Simulation summary

At the HSE06 ΔSCF on r²SCAN geometries level, the P_Si–B_Si center in Si2N2O (Cmc21) (charge 0, atom: P with 1 O at 1.48 Å and 3 N at 1.68 Å, part of the defect) (remark: such values missed their lab check, which had only other elements) shows a P 2p core-level shift with respect to P_Si in the +1 charge state of -1.93 eV.